SrNi3CuZn in P-6m2 / r²SCAN / magnetic moment per atom: 0.0 μ_B/atom
AlB4Ti in P6/mmm / r²SCAN / magnetic moment per atom: 0.0 μ_B/atom
Al3Ru2 in I4/mmm / r²SCAN / magnetic moment per atom: 0.0 μ_B/atom
Gd2Sb in I4/mmm / r2SCAN+rVV10 / magnetic moment per atom: 5.4 μ_B/atom
FHoS in P4/nmm / r²SCAN (remark: 4f moments left out) / magnetic moment per atom: 0.0 μ_B/atom
HfN4TiZn2 in Cm / HSE06+D3 / magnetic moment per atom: 0.0 μ_B/atom
TaS2Br2 in P-1 / HSE06+D3 / magnetic moment per atom: 0.0 μ_B/atom
CaO6Sr2Te in I4/m / r²SCAN / magnetic moment per atom: 0.0 μ_B/atom
K2O6Si2Zn in C222_1 / LDA / magnetic moment per atom: 0.0 μ_B/atom
perovskite-type BLaRh3 / r2SCAN+rVV10 / magnetic moment per atom: 0.1 μ_B/atom
Cu2La2Mg in P4/mbm / r²SCAN / magnetic moment per atom: 0.0 μ_B/atom
Se2TaTe2Tl3 in Fmm2 / HSE06+D3 / magnetic moment per atom: 0.0 μ_B/atom
PtRuSn2Ta2 in P-4m2 / GGA-PBE / magnetic moment per atom: 0.0 μ_B/atom
ScMo2CN2 in P63/mmc / r²SCAN / magnetic moment per atom: 0.0 μ_B/atom
LiPo2Sc2Te2 in R-3m / r2SCAN+rVV10 / magnetic moment per atom: 0.0 μ_B/atom
ScW6Zr2 in P-3m1 / GGA-PBE / magnetic moment per atom: 0.0 μ_B/atom